Formula & Space group & Case & Functional & Percentage of the inverse lifetime of heat-carrying phonons due to four-phonon collisions & Percent of lattice heat conduction due to interband phonon tunneling \\
\hline
Na2Se2O7 & No. 2 & for T = 300 K & r2SCAN & 14 & 30 \\
BaMo2O2(P2O7)2 & No. 14 & for T = 300 K & r2SCAN+U & 13 & 28 \\
MgS2O7 & No. 2 & for T = 300 K & r2SCAN & 10 & 9 \\
SiO2 & I-42d & at 600 K & r2SCAN & 15 & 9 \\
RbIn(SeO4)2 & R-3 & at 300 K & r2SCAN & 15 & 19 \\
gunningite (ZnSO4·H2O) & - & for T = 300 K & r2SCAN & 11 & 13 \\
K2LiVO4 & No. 12 & for T = 300 K & r2SCAN & 25 & 29 \\
RbCr(SO4)2 & No. 147 & for T = 300 K & r2SCAN+U & 15 & 9 \\